DFT results

We ran r2SCAN ΔSCF on r2SCAN+rVV10 geometries on a surface Zr atom (bonded to 6 O, and to N of the adsorbate; 1.2 Å below the adsorbate-free surface's top heavy atom) beside reacted Ta(NtBu)(NEt2)3 (split into C12H29N3Ta (on O and Zr) and C4H10N (on Zr)) on clean ($\bar{1}$11) face of ZrO$_{2}$ in the monoclinic phase (at a coverage of 0.56/nm²) (remark: its lab check passed, but had no case like this; other products may be lower; less sure for a transition metal in a compound) and found that its XPS chemical shift of Zr 3d5/2 from the substrate component is -0.51 eV, its initial-state term of ΔE$_{B}$(Zr 3d5/2) relative to the substrate line is -0.40 eV and its final-state (screening) contribution to the Zr 3d5/2 binding energy shift from the substrate line is -0.11 eV.
When the etch step (*O)SiF3 + HF(g) + H2O(g) → *OH + H2O(g) + SiF4(g) (HF breaking the last Si-O back bond, with H2O as the proton's relay; once the site has reacted with 2 HF) on α-SiO$_{2}$ (cristobalite) (101) functionalized with 4.9 NH$_{2}$ groups per nm² (in-plane cell area of 1.63 nm²) is calculated with r2SCAN+rVV10 (remark: this method missed its lab check on barriers; a higher saddle may lie on the way; a lower path may exist; the saddle covers only a later part of the step; the surface is metastable, as it has a lower form), the transition-state energy relative to the separated reactants is -0.63 eV.
When the etch step (*Ge)(*GeH)GeF2 → the surface without it + GeF2(g) (GeF2 leaving; once the site has reacted with 1 HF) on (110) surface of germanium with every outermost atom terminated by a single hydrogen atom (in-plane cell area of 1.36 nm²) is calculated with transition-state theory on rev-vdW-DF2//r2SCAN+rVV10 (remark: r2SCAN+rVV10 missed its lab check on barriers), the log₁₀ k at 25 °C (barrier crossing, k in s⁻¹) is -6.0, the log₁₀ k at 250 °C (barrier crossing, k in s⁻¹) is 2.6 and the log₁₀ k at 600 °C (barrier crossing, k in s⁻¹) is 7.2.
When Zr incorporated on the W sublattice (Zr$_\text{W}$) in NW$_{2}$ in #141 is calculated with optB86b-vdW on r2SCAN geometries (remark: not checked against measurements; the host's order may not be its lowest), the dissolution energy of Zr with elemental bulk Zr and W as reference states is -2.23 eV.
When an F atom (bonded to Cl, and to Hf of the surface; F-Cl 1.93 Å, F-surface Hf 2.20 Å) of intact adsorbed ClF3 on bare monoclinic HfO2(-111) (coverage 0.76 per nm²) is calculated with PBEsol ΔSCF on r2SCAN+rVV10 geometries (remark: not checked against measurements; at best metastable, as a reacted form is lower; less sure, as electrons probably drifted into a level that the hole pulls down), the F 1s core-electron binding energy shift (ΔCEBE) from F attached to Cl by a bond of 1.71 Å in gaseous ClF$_{3}$ is -2.45 eV.
We ran r2SCAN on GaPtZr in #189 (remark: not checked against measurements; the lattice has imaginary phonons at 295 K in one or more functionals) and found that its ballistic conductance per unit area across the (0001) plane is 0.528 ×10¹⁵ S/m², its ballistic conductance per unit area across the (10$\bar{1}$0) plane is 0.0660 ×10¹⁵ S/m², its ballistic conductance per unit area across the (11$\bar{2}$0) plane is 0.0655 ×10¹⁵ S/m², its ballistic conductance per unit area across the (10$\bar{1}$1) plane is 0.456 ×10¹⁵ S/m² and its average Sharvin conductance per unit area over all plane orientations is 0.270 ×10¹⁵ S/m².
When tin at the Σ13 (31$\bar{4}$0)[0001] symmetric tilt boundary of hexagonal close-packed Ru (area per solute atom of 0.83 nm²) is calculated with r2SCAN (remark: this method missed its lab check), the solute binding energy at the most stable site relative to a substitutional site in bulk Ru, negative if bound is -1.17 eV.
We ran HSE06 ΔSCF on r2SCAN+rVV10 geometries on an Al atom (in C2H6AlCl; bonded to 2 C and Cl, and to F of the surface) of reacted AlMe2Cl (turned into C2H6AlClF (with F from the slab, on Si)) on Si(111) with a full monolayer of F, one bound to each top Si atom (at a coverage of 0.87/nm²) (remark: its lab check passed, but had no case like this; an idealized termination; its calibration, in a metal, may not carry over; other products may be lower) and found that its Al 2p3/2 BE (vs. E$_{vac}$ of the adsorbate-free surface, one-point calibration to experiment) is 79.61 eV.